First-principles data

We ran rev-vdW-DF2 on a (100)-oriented Hf2MoZn2 surface in Cmmm, #65 (7.3 Å slab) (remark: doubtful) and found that its density of states N(E) averaged over approximately EF ± 0.2 eV is 1.148 states/eV per atom.
We ran LDA on the (110) surface of Y2SbTe in P4/mmm (18.3 Å film) (remark: doubtful) and found that its density of states N(E) averaged over approximately EF ± 0.2 eV is 0.377 states/eV per atom.
We ran r²SCAN on a (11-20)-oriented RhCo5Ni surface in R3m, #160 (5.0 Å slab) and found that its density of states N(E) averaged over approximately EF ± 0.2 eV is 0.853 states/eV per atom, its spin polarisation of the electronic states near the Fermi level is -56.93 % and its maximum local spin moment is 2.136 Bohr magnetons.
When a (11-20)-oriented Hf2AsP surface in R3m, #160 (9.1 Å slab) is calculated with r2SCAN+SOC, the density of states N(E) averaged over approximately EF ± 0.2 eV is 0.416 states/eV per atom.
We ran HSE06 on a (010)-oriented Zr2ZnSi surface in Amm2, #38 (3.8 Å slab) and found that its density of states N(E) averaged over approximately EF ± 0.2 eV is 0.575 states/eV per atom.
When V3W5 in P4/mmm, #123 is calculated with HSE06, the density of states N(E) averaged over approximately EF ± 0.2 eV is 0.454 states/eV per atom.
We ran BEEF-vdW on a (100)-oriented ZrAu2 surface in I4/mmm, #139 (8.9 Å slab) and found that its density of states N(E) averaged over approximately EF ± 0.2 eV is 0.694 states/eV per atom.
We ran HSE06 on a (110)-oriented Ti3InAl2 surface in P4/mmm, #123 (6.1 Å slab) and found that its density of states N(E) averaged over approximately EF ± 0.2 eV is 0.764 states/eV per atom.
When a (100) thin film of RhNi3 (film thickness ca. 8 Å, {0001} surface in the underlying hexagonal setting, Pd substitution at the outermost Ni positions) is calculated with r²SCAN, the density of states N(E) averaged over approximately EF ± 0.2 eV is 0.968 states/eV per atom, the spin polarisation of the electronic states near the Fermi level is -53.50 % and the maximum local spin moment is 1.085 Bohr magnetons.
When Ta3W in R-3m is calculated with PBEsol, the density of states N(E) averaged over approximately EF ± 0.2 eV is 1.032 states/eV per atom and the average vF is 5.847 10⁵ m/s.
We ran HSE06 on the (001) surface of PdNi2P in Cmcm (6.5 Å film) and found that its density of states N(E) averaged over approximately EF ± 0.2 eV is 0.291 states/eV per atom.
When a (110)-oriented Rh5CoAl4 surface in P4/mmm, #123 (6.3 Å slab) is calculated with vdW-DF, the density of states N(E) averaged over approximately EF ± 0.2 eV is 0.666 states/eV per atom, the spin polarisation of the electronic states near the Fermi level is -27.55 % and the maximum local spin moment is 2.092 Bohr magnetons.
When a free-standing 2D crystal of MoReS3Se in Cm, #8 (2-layer stack) is calculated with optB88-vdW, the density of states N(E) averaged over approximately EF ± 0.2 eV is 0.515 states/eV per atom.
When a (11-20)-oriented TiPdGe surface in P-6m2, #187 (10.6 Å slab) is calculated with LDA, the density of states N(E) averaged over approximately EF ± 0.2 eV is 0.783 states/eV per atom.
We ran PBEsol on a (001)-oriented Ti5Co6Zn surface in Immm, #71 (18.6 Å slab) and found that its density of states N(E) averaged over approximately EF ± 0.2 eV is 0.802 states/eV per atom, its spin polarisation of the electronic states near the Fermi level is 11.31 % and its maximum local spin moment is 0.591 Bohr magnetons.
When a (100)-oriented BaPt2Ga2 surface in P4/nmm, #129 (4.4 Å slab) is calculated with LDA (remark: doubtful), the density of states N(E) averaged over approximately EF ± 0.2 eV is 0.393 states/eV per atom.
We ran HSE06 on Hf5Co4Pd in P4/mmm, #123 and found that its density of states N(E) averaged over approximately EF ± 0.2 eV is 0.371 states/eV per atom, its spin polarisation of the electronic states near the Fermi level is 35.20 % and its maximum local spin moment is 1.731 Bohr magnetons.
When a (100)-oriented SrLa4Te5 surface in I4/mmm, #139 (6.8 Å slab) is calculated with AM05, the density of states N(E) averaged over approximately EF ± 0.2 eV is 0.503 states/eV per atom.
We ran r²SCAN on Nb5Sn in Cmmm, #65 and found that its density of states N(E) averaged over approximately EF ± 0.2 eV is 0.799 states/eV per atom.
We ran PBEsol on a (100)-oriented Hf8Si surface in I4/mmm, #139 (18.6 Å slab) and found that its density of states N(E) averaged over approximately EF ± 0.2 eV is 0.949 states/eV per atom.
We ran r2SCAN+D3(BJ) on Zr3NbAl2C2 in P3m1, #156 and found that its density of states N(E) averaged over approximately EF ± 0.2 eV is 0.362 states/eV per atom.
When a (111)-oriented Pt3In8Ga surface in Pm-3m, #221 (11.1 Å slab) is calculated with PBEsol (remark: doubtful), the density of states N(E) averaged over approximately EF ± 0.2 eV is 0.422 states/eV per atom.
When a (010)-oriented Au3Cu2In surface in Cmmm, #65 (12.9 Å slab) is calculated with r2SCAN+SOC, the density of states N(E) averaged over approximately EF ± 0.2 eV is 0.308 states/eV per atom.
When a (110) thin film of PtZnIn (t ≈ 11 Å, outermost In atoms replaced with Al) is calculated with MS0, the density of states N(E) averaged over approximately EF ± 0.2 eV is 0.445 states/eV per atom.